DFT results

ordered Cd0.4Hg0.4Zn0.2Se (I-4m2), sulfur-on-selenium substitution (next to 2 Cd and 2 Zn), 10% S-doped by HSE06 => theoretical largest E_g near the Fermi energy 0.755 eV, theoretical energy of the lowest unoccupied state relative to the highest occupied state 0.755 eV
KAuSe2 (P4/mbm), neutral potassium vacancy defect, 32-atom simulation cell, with respect to the elemental phases by HSE06 (remark: doubtful: it includes the strain energy of another functional's geometry) => formation enthalpy 3.57 eV
L1₁-ordered PtCu, aluminum-on-copper substitution, site fraction 1/16 by r2SCAN => energy of substitution -1.77 eV
TiAuCuIn(1 1 0) surface (F-43m), film 4.5 angstroms in thickness by MACE-MPA-0 (machine-learned potential) => surface formation energy 0.79 J/m²
CoPt2Cu, film with its surfaces parallel to the (110) planes, t ≈ 8 Å, outermost Co atoms replaced with Rh by LDA => E_vac − E_F 5.53 eV
Ni(1 1 1) surface, film 12.0 angstroms in thickness by r2SCAN => average DOS within approximately ±0.2 eV of the Fermi level 1.150 states/eV per atom, spin polarization near E_F -74.40 %, maximum atom-resolved spin moment 0.798 μ_B
D03-ordered Fe3Al, manganese-on-aluminum substitution, site fraction 1/8 by SevenNet-l3i5 (machine-learned potential) => energy of substitution 0.94 eV
BaLaS2F(1 0 0) surface (P4/nmm), film 4.2 angstroms in thickness by r2SCAN => ionisation energy 5.48 eV
CaS2O6, Na substituting for Ca in a sheet, 1 in 4 by LDA => total magnetization of the cell 1 μ_B, maximum atom-resolved spin moment 0.046 μ_B
GdZnAsO (P4/nmm) by PBEsol => theoretical largest E_g near the Fermi energy 0.646 eV, theoretical energy of the lowest unoccupied state relative to the highest occupied state 0.646 eV
Mg2GaPN4 (Pmn21), copper-on-magnesium substitution, 25% Cu-doped by LDA => total magnetization of the cell 1 μ_B, maximum atom-resolved spin moment 0.425 μ_B
Co2PtTe4 (Fd-3m), neutral tellurium self-interstitial, 28 atoms per supercell by r2SCAN => average DOS within approximately ±0.4 eV of the Fermi level 0.389 states/eV per atom
Sr3CoC3N3 (P63/m) by SevenNet-l3i5 (machine-learned potential) => volume per atom 18.0 Å³ per atom
Ba5Sr4 (I4/mmm) by PBEsol => average DOS within approximately ±0.4 eV of the Fermi level 1.374 states/eV per atom
Cs2TlSb (Imm2) by HSE06 => theoretical E_g 0.49 eV
Mg7Zn (P-6m2), neutral Zn vacancy, 48-atom cell, Zn-rich by HSE06 (remark: doubtful: it includes the strain energy of another functional's geometry) => formation enthalpy 0.94 eV
CoNiSi(0 0 1) surface (Pnma), film 10.5 angstroms in thickness by HISS (remark: doubtful: it includes the strain energy of another functional's geometry) => surface formation energy 2.36 J/m²
V4ZnC2S(11-20) surface (P-6m2), film 7.5 angstroms in thickness by r2SCAN => average DOS within approximately ±0.2 eV of the Fermi level 0.738 states/eV per atom
Mo2RhNi(1 0 0) surface (I4/mmm), film 5.6 angstroms in thickness by LDA (remark: doubtful: it includes the strain energy of another functional's geometry) => surface formation energy 3.26 J/m²
Nb3Si2 (P4/mbm), gold-on-silicon substitution, site fraction 1/12 by r2SCAN+rVV10 => average DOS within approximately ±0.4 eV of the Fermi level 0.475 states/eV per atom
ordered Ba2.5Ca0.5Mg2 (P4/mmm), indium-on-magnesium substitution (site 2 of 2), site fraction 1/16 by BEEF-vdW => average DOS within approximately ±0.4 eV of the Fermi level 1.097 states/eV per atom
SrGa4O7 (Pmn21), neutral Ga vacancy (site 1 of 2), 48-atom cell by r2SCAN => mean outward displacement of first-shell atoms from the defect site -0.114 Å, maximum host-atom displacement Δr_max 0.951 Å
carlfriesite (CaTe3O8), phosphorus-on-oxygen substitution (site 2 of 4), site fraction 1/16 by HSE06 => unit-cell edge length a 13.06 Å, b-axis lattice constant 5.827 Å, unit-cell parameter c 11.39 Å, mean nearest-neighbor distance d_NN of the dopant site 1.600 Å, change in average atomic volume 10.65 %
ScIrGa(1 0 0) surface (Pnma), film 6.3 angstroms in thickness by HISS => E_vac − E_F 3.15 eV
Pb4CdS5(1 0 0) surface (Immm), film 4.1 angstroms in thickness by HISS (remark: doubtful: the cells may differ in a second way, such as a distortion that only some of them made, so their differences needn't come from the stated change) => ionisation energy 5.58 eV
MgGa(0 0 1) surface (Cmcm), film 10.3 angstroms in thickness by r2SCAN (remark: doubtful) => average DOS within approximately ±0.2 eV of the Fermi level 0.426 states/eV per atom
TaAsTe(0 0 1) surface (Immm), film 12.9 angstroms in thickness by PBEsol (remark: doubtful) => average DOS within approximately ±0.2 eV of the Fermi level 0.597 states/eV per atom
Cs3BP2(1 1 0) surface (C2/c), film 6.6 angstroms in thickness by HSE06 => theoretical E_g 1.49 eV
ordered Ga2Si0.5Ge0.5Te (I-4) by r2SCAN => volume per atom 26.2 Å³ per atom
In2Sb4Se4Te5, Ge substituting for Sb (site 3 of 4) in a sheet, 25% Ge by r2SCAN => E_vac − E_F 5.29 eV
ordered In0.2Ga0.8As0.8Sb0.2(0 1 0) surface (Cm), film 4.1 angstroms in thickness by HISS => theoretical E_g 2.25 eV
Cu3AgAl4O8 (R-3m) by PBEsol => volume per atom 10.2 Å³ per atom